Computed values

| Compound | Symmetry | Case | Theory | Remark | Defect formation energy [eV] |
|---|---|---|---|---|---|
| Ba2RhNi | R3m | Ni_Rh (q = 0), 28-atom cell, from the pure elements | r²SCAN+rVV10 | doubtful: it includes the strain energy of another functional's geometry | 0.64 |